When Sr3Cu2Zn2As4 in No. 164 (-1.2% biaxial strain in the (0001) plane) is calculated with GGA-PBEsol, the volume is 21.5 Å³/atom.
When Rb5AgO2Te in P4/mmm is calculated with HSE, the theoretical smallest direct gap is 2.429 eV.
When Os2B3 in No. 194 is calculated with r²SCAN, the density of states within about 0.2 eV of the Fermi level is 0.166 states/eV per atom, the shear modulus (Hill average) is 214.2 GPa, the Young's modulus (Hill average) is 534.7 GPa, the elastic constant C11 is 554.9 GPa, the elastic constant C12 is 208.4 GPa and the elastic constant C33 is 913.1 GPa.
We ran r²SCAN on ReSTe in No. 8 (remark: doubtful: it includes the strain energy of another functional's geometry) and found that its formation energy is -0.19 eV/atom.